[MS2] Na3ScF2Cl4 (space group I4/mmm, #139): computed band gap = 4.87 eV
[CHGNet 0.3.0 (machine-learned potential)] SnGe9Si2 (space group P3m1), -1.2% biaxial strain in the (0001) plane: volume = 23.9 Å³ per atom